First-principles data

At the rev-vdW-DF2 level, an ordered monolayer of the phosphonic acid C18H39O3P (R-PO(OH)2 → RPO3H* + H*, R = octadecyl, H* on a surface anion) on pristine (10-10) face of GaN (remark: not checked against measurements; a small difference, which magnifies errors; at one density or more, protons moved, so the layer isn't quite the equation's product) shows a reaction energy ΔE_r per molecule inserted into the monolayer (from 2.43 to 3.04 molecules/nm², negative if downhill) of -6.8 eV and a reaction energy ΔE_r per molecule inserted into the monolayer (from 3.04 to 4.06 molecules/nm², negative if downhill) of -3.0 eV.
According to B2GP-PLYP-D3(BJ)//ωB97X-D3(BJ), the gas-phase dissociation WO2(OtBu)2 → WO(OtBu)2 + O (remark: not checked against measurements) has a BDE at 0 K of 7.11 eV.
According to ωB97M-V/SMD//B3LYP-D4, the aqueous Si(OH)3-H + H2O reaction (Si–H cleavage assisted by NH3) (plus 3 explicit H2O, etchant conc. 1 M, proceeding associatively) (remark: this method missed its lab check) has a product-complex free energy at 25 °C, referenced to the free reactants of -59.1 kJ mol⁻¹.
According to r2SCAN with semicore states, a Zn atom (bonded to 5 O at 2.00 to 2.20 Å) in a-In–Ga–Zn–O with cation ratio In:Ga:Zn = 4:1:1 (undefected host, quenched structure no. 6) (remark: such values missed their lab check; a learned potential made the glass) has a nuclear quadrupole coupling constant C_Q of ⁶⁷Zn of -12.0 MHz.
At the r2SCAN-D4//ωB97X-D3(BJ) level, the protonolysis channel of the gas-phase NbCl5 + CH3C(O)OH reaction leading to Nb(CH3C(O)O)Cl4 + HCl (remark: the same calculation in ωB97M-V missed its lab check on activation energies) shows a 298 K activation enthalpy for the singlet channel measured from the separated-reactant asymptote of -3.5 kJ mol⁻¹.
At the DD-r2SCAN level, the Nb–F complex (Nb_{Zr}–F_{O}) in monoclinic zirconium(IV) oxide (most stable geometry for each charge state) (remark: not checked against measurements) shows a (+1/0) defect level above the top of the valence band of 4.45 eV, a pressure coefficient of the (+1/0) charge transition level with respect to the valence band edge of 29 meV/GPa and a pressure coefficient of the (+1/0) transition level relative to the conduction band, as depth below the CBM of -27 meV/GPa.
At the DFT (r2SCAN) level, a Ga atom (bonded to 4 O; 2.40 Å from the defect) at interstitial H (charge -1; as a hydroxyl; nearest metals Ga at 2.4 Å, Ga at 2.6 Å, Ga at 2.6 Å, In at 2.7 Å and In at 3.4 Å) in amorphous In-Ga-O with In:Ga = 1:1 (remark: not checked against measurements; a learned potential made the glass; metals trap two of the electrons, and in HSE06 such forms are almost never as stable as charge +1; without the cell's charged background, about 0.2 eV higher per unit of positive charge; with the core hole its sign may differ) shows an initial-state Ga 1s core-level binding energy shift relative to the Ga average in the defect-free film of 0.15 eV and a defect-induced initial-state shift in the Ga 1s binding energy of the same atom of 0.13 eV.
According to hybrid DFT (HSE06), Hg on Si's site in alpha-quartz SiO2 (P3221) (charge -1, spin 1/2, about C2 symmetry, nucleus: Si with 4 O at 1.58 to 1.64 Å, 3.38 Å from the atom with the most spin, mean of 2 alike) (remark: the isotropic part lacks core polarization) has a Si-29 contact hyperfine constant of 7.29 MHz and an axial spin-dipolar term b of the ²⁹Si A-tensor (A∥ = a_iso + 2b) of -1.30 MHz.
At the DFT (r2SCAN) level, a vanadium dopant on a La site in hexagonal lanthanum sesquioxide (P-3m1) (spin state with total moment 2 μB for defect charge 0 and 3 μB for defect charge -1) (remark: one vibration describes it poorly; the host also self-traps holes; such values missed their lab check) shows a free-to-bound emission linewidth at 0 K (hole capture in charge state -1) of 0.39 eV.
At the r2SCAN ΔSCF on r2SCAN+rVV10 geometries level, a Si atom (in C3H9Si; bonded to 3 C, and to F of the surface) of reacted SiMe3Cl (split into C3H9FSi (with F from the slab, with no bond to the surface) and Cl (on Zn)) on fluorinated wurtzite ZnO(0001), with 5.6 bridging F per nm² (adsorbate coverage of 0.92 per nm²) (remark: its lab check passed, but had no case like this; the slab has an unscreened polarization field; the slab's own field lowers the top's lines by roughly 0.2 eV against the substrate's; other products may be lower) shows an E_B(Si 2p3/2) (adsorbate-free surface E_vac = 0, calibrated to one experimental line) of 107.08 eV.
At the PBEsol on r2SCAN geometries level, an extra Ti atom in silicon-rich hydrogenated amorphous silicon nitride (SiN:H) with 13% H (charge +1, mean over cells) (remark: not checked against measurements; the glass is a bond-switching model) shows an E_m for migration 10 Å away from the lowest-energy site of 2.91 eV.
At the rev-vdW-DF2 level, HN(CH3)2 adsorbed on θ-CuAl2(101) (Al/Cu-terminated) (remark: this method missed its lab check on binding energies) shows an adsorption Gibbs free energy ΔG_ads(T, p) at T = 200 °C and p = 10 Pa, harmonic approximation of 0.13 eV, an adsorption Gibbs free energy ΔG_ads(T, p) at T = 300 °C and p = 10 Pa, harmonic approximation of 0.38 eV and an adsorption Gibbs free energy ΔG_ads(T, p) at T = 400 °C and p = 10 Pa, harmonic approximation of 0.62 eV.
At the PW6B95-D3(BJ)//ωB97X-D3(BJ) (ωB97X-V for some structures) level, the gas-phase ligand exchange Ru(acac)2(CO)2 + Al(CH3)2Cl → Ru(acac)Cl(CO)2 + Al(acac)(CH3)2 (acac: acetylacetonate) (remark: not checked against measurements) shows a TS enthalpy at 298 K relative to separated reactants (singlet pathway, step 1 of 2) of -48.7 kJ mol⁻¹.
According to ωB97M-V without VV10//ωB97X-D3(BJ), gaseous Hf(OMe)4(OMe2) (name: (dimethyl ether)tetramethoxohafnium) (remark: not checked against measurements) has an α_iso (static, electronic) of 21.0 Å^3.
According to transition-state theory on PBEsol with r2SCAN+rVV10's prefactor, isolated Ti_ad on Al(111) (biaxial tension, ε = 1.5%) (remark: not checked against measurements; the prefactor is assumed, and may be tenfold off) has an atomic exchange rate per path, adatom with surface atom, at 25 °C of 250000 s⁻¹, an atomic exchange rate per path, adatom with surface atom, at 100 °C of 6.6e+06 s⁻¹, an atomic exchange rate per path, adatom with surface atom, at 250 °C of 2.8e+08 s⁻¹ and an atomic exchange rate per path, adatom with surface atom, at 400 °C of 2.2e+09 s⁻¹.
According to r2SCAN-D4//ωB97X-D3(BJ), gas-phase DEA of Pt(OH)(Me-amd) releasing the Me-amd⁻ anion and neutral Pt(OH) (Me-amd: N,N'-dimethylacetamidinato) (remark: not checked against measurements) has an E_th (thermochemical, 0 K) of 2.26 eV.
At the DFT (r2SCAN) level, the H–C complex (H_{i}–C_{O}) in ordered Hf0.5Zr0.5O2 (Pc) (O site, 1 Hf + 2 Zr neighbours at a mean 2.11 Å, net moment 0 μB at charge +1 and 1 μB at charge 0) (remark: a lower electronic state was found; one charge is never the lowest (negative U); one vibration describes it poorly; such values missed their lab check) shows a HR factor, q = +1, starting at the q = 0 geometry of 35, an accepting-mode phonon energy ħΩ for charge state +1, along the +1/0 configuration coordinate of 60 meV and an accepting-mode phonon energy ħΩ for charge state 0, along the +1/0 configuration coordinate of 36 meV.
According to HSE06 ΔSCF on r2SCAN+rVV10 geometries, a Hf atom (bonded to 3 N and 5 C, and to F of the surface) of intact adsorbed HfCp(NMe2)3 on amorphous HfO2 with 6.7 F atoms/nm² (adsorbate coverage of 0.84 per nm²) (remark: its lab check passed, but had no case like this; one small patch, and a learned potential made the glass; the surface is metastable, as it has a lower form; less sure for a transition metal in a compound) has a Hf 4f7/2 CLS relative to the substrate component of 0.18 eV.
At the ωB97X-D3(BJ) level, the gas-phase reaction CoCp(CO)2 + SiF(OSiH3)3 → CoF(CO)2 + Si(OSiH3)3(cyclo[CHCHCHCHCH]) (second reactant: a molecular model of a fluoride; surface modeled: silica) shows a r_Co–F (new bond in product 1) of 1.80 Å, a Mayer bond order of the new Co-F bond in the first product of 0.74, a charge on Co in the first product from Hirshfeld population analysis of 0.25 e, a r(Si–C) for the bond formed in the second product of 1.87 Å, a Mayer bond order (MBO) of the newly formed Si–C bond in the second product of 0.98 and a Hirshfeld (stockholder) charge on the reaction-centre Si of the second product of 0.56 e.
According to DFT (r2SCAN), a Ga atom (bonded to 5 O; 3.05 Å from the defect) at interstitial H (charge -1; as a hydroxyl; nearest metals Ga at 2.4 Å, Ga at 2.6 Å, Ga at 2.8 Å, Ga at 2.9 Å and Ga at 3.1 Å) in amorphous Ga-Zn-O with Ga:Zn = 2:1 (remark: not checked against measurements; a learned potential made the glass; metals trap two of the electrons; without the cell's charged background, about 0.2 eV higher per unit of positive charge; with the core hole its sign may differ) has an initial-state Ga 1s core-level binding energy shift relative to the Ga average in the defect-free film of 0.14 eV and a defect-induced initial-state shift in the Ga 1s binding energy of the same atom of 0.10 eV.
At the HISS level, Hf on Si's site next to a vacancy of N in β-Si3N4 (P63/m) (on the N site with 3 Si neighbours at a mean 1.73 Å, net spin 1 μB at charge +2 and 0 μB at charge +1) (remark: one charge is never the lowest (negative U); such values missed their lab check) shows a vertical emission energy for radiative electron capture at charge state +2 of 4.23 eV and a vertical photoionization energy for hole emission from charge state +2 of 2.40 eV.
According to DFT (r2SCAN), an extra Rh atom in amorphous La2O3 (charge -1, mean over cells' lowest sites) (remark: this method missed its lab check; a learned potential made the glass) has a minimum interatomic distance to Rh of 2.08 Å.
According to DFT (r2SCAN), the Ga–Cl complex (Ga_{Si}–Cl_{C}) in 4H-carborundum (4H polytype, charge -2, on the C site with 4 Si at 1.88 to 1.90 Å and the Si site with 4 C at 1.88 to 1.89 Å, atom: Si with 3 C at 1.85 to 1.86 Å and 3 Si at 2.48 to 2.49 Å, 2.6 Å from the defect) has a ground-state Bader charge of Si of 1.90 e and a Bader charge difference Δq of Si (defective minus pristine crystal) of -0.86 e.
According to rev-vdW-DF2//r2SCAN+rVV10, the etch step H(g) → H (on the site's neighbour Ge), with the surface's Ge-Ge parted (the first reaction of H• near the Ge-Ge back bond of (*Ge)(*Si)(*SiF)GeF) on Si0.5Ge0.5(100)-(2×1), with one F on each dimer atom (near the site: one Ge that starts bonded to Si at 2.37, Ge at 2.43, Ge at 2.45 and Ge at 2.45 Å, 1.22 nm² cell) (remark: not checked against measurements; one random arrangement of the alloy) has a ΔE (separated reactants → product) of -1.24 eV.
At the RPBE//rev-vdW-DF2 level, the reaction MoCp2Cl2* → MoCp2Cl* + Cl* on Mo(110) precovered with 11.4 H per nm² (lateral cell area: 1.75 nm²) (remark: any barrier to entering the layer is left out; the top lies below the separated reactants or products) shows an E_a,app (from the gas-phase reactant) of -0.69 eV.
According to r2SCAN+rVV10, WF6 on clean Au(111) (coverage 0.86 × 10¹⁴ cm⁻², molecular state) (remark: the real surface's reconstruction is left out) has an energy cost of deforming the surface to its adsorbed geometry of 0.00 eV, a deformation energy of the adsorbate of 0.01 eV, an E_int between the deformed adsorbate and surface of -0.42 eV and a non-local dispersion part of the adsorption energy of -0.29 eV.
At the r2SCAN+rVV10 level, the etch step *AsH2 + *AsH → *As + AsH3(g) (AsH3 forming from AsH2 and a neighbouring AsH; once the site has reacted with 3 HCl) on GaAs(110) (clean surface) (1.35 nm² slab model) (remark: not checked against measurements; other bonds change too; the initial surface may have a lower form) shows a reaction energy (to the separated products, at the best site found) of 0.74 eV.
According to LAK on r2SCAN geometries, an O atom (bonded to 4 In at 2.09 to 2.22 Å) in amorphous In-Zn-O with In:Zn = 5:1 (undefected host, quenched structure no. 3) (remark: such values missed their lab check; a learned potential made the glass) has a ¹⁷O NMR quadrupolar coupling parameter C_Q of -2.66 MHz.
According to HSE06 on r2SCAN+rVV10 geometries, Sr-doped polar orthorhombic (Pca2_1) Hf0.5Zr0.5O2 with Sr on 3.12% of cation sites, compensating vacancies on 1.56% and uncompensated vacancies on 1.56% of the O sites (fully relaxed at zero stress, one Zr16Hf15SrO62 special quasirandom structure, uniform switching path that exchanges the polar and spacer layers) (remark: not checked against measurements) has an energy barrier for polarization reversal of 49.7 meV per formula unit.
At the r2SCAN on HSE06 geometries level, Os on In's site in bixbyite In2O3 (Ia-3) (charge +1, spin 1, on the In site with 6 O at a mean 2.18 Å, about Ci symmetry, nucleus: O with 1 Os at 1.99 Å and 3 In at 2.22 to 2.29 Å, 1.99 Å from the atom with the most spin, mean of 2 alike) (remark: in a test radical the isotropic part was over 25% off the all-electron value) shows a ¹⁷O hyperfine coupling (A_xx + A_yy + A_zz)/3 of -6.88 MHz and a ¹⁷O anisotropic HFCC A_aniso (A∥ = A_iso + 2A_aniso) of 3.68 MHz.
According to r2SCAN+rVV10, the reaction N-H* + Ta(NtBu)(NEtMe)3 → N-Ta(NtBu)(NEtMe)2* + HNEtMe (first ligand exchange) on θ-TaN(0001), with a full layer of NH in the places of the next N (0.89 nm² cell) (remark: its electronic state is in doubt) has a d(Ta-N) of the new bond, product of 2.49 Å.
At the LAK on r2SCAN geometries level, an O atom (bonded to 3 In; 3.22 Å from the defect) at an O vacancy holding one H (charge +1; as H on metal; the missing O was bonded to 2 In and 2 Zn; nearest metals In at 1.9 Å, Zn at 2.0 Å, Zn at 2.4 Å, In at 2.6 Å and Ga at 3.5 Å) in a-In–Ga–Zn–O with cation ratio In:Ga:Zn = 5:1:3 (remark: such values missed their lab check; a learned potential made the glass) shows a ¹⁷O NMR quadrupolar coupling parameter C_Q of 4.54 MHz.